| Formula | Space group | System | Method | Result |
|---|---|---|---|---|
| CoAgAlAs | Pm | -0.75% biaxial strain in the (001) plane | DFT-PBE | volume 16 Å³ per atom |
| MoCo<sub>2</sub> | #227 | - | DFT-PBEsol | elastic constant C44 148.4 GPa; largest spin moment on one atom 0.529 μB |